| Compound | Symmetry | System | Theory | Remark | Result |
|---|---|---|---|---|---|
| SnPtO4 | Cmmm | under biaxial strain of +1.5% in the (100) plane | r2SCAN+D3(BJ) | - | strain energy 9.342 meV/atom; mean in-plane stress σ∥ (positive = tensile) 8.445 GPa |
| Fr3YLu2S6 | C2/m | at 2 GPa | r2SCAN | - | hole conductivity effective mass (directional harmonic mean) 0.566 m_e |
| Pt16BiAs | C2/m | - | PBEsol | without LO-TO splitting | top zone-centre optical mode 183 cm-1 |
| TaW3Pt2 | Cmmm | - | LDA | - | density of states N(E) averaged over approximately EF ± 0.2 eV 0.561 states/eV per atom |